Calculated properties

Crystal, Symmetry, experimental value, Theory, Result
orthorhombic FeGe2S5, "C2221, orthorhombic", -, DFT (r2SCAN), maximum local magnetic moment 3.16 Bohr magnetons; magnetization 0.00 T; E(lowest non-FM order) − E(FM) -187 meV per magnetic atom
BaWO4, Cmcm, "BaWO4 (tetragonal, I41/a): density 6.4 g/cm³", DFT (r2SCAN), D_calc 5.54 g cm⁻³; formation energy ΔE_cp relative to the most competing phases 57 meV/atom; cohesive energy 6.38 eV atom⁻¹
orthorhombic Ba3TiTc2O9, "Amm2, orthorhombic", -, r2SCAN linear response, width of the magnon spectrum calculated by linear response 242 meV; linear-response Curie–Weiss temperature Θ_CW -988 K; spin-wave velocity (linear response) 90.5 km/s
orthorhombic SrP2O6, "Fdd2, orthorhombic", -, DFT (r2SCAN), magnetic moment per atom 0.00 μB per atom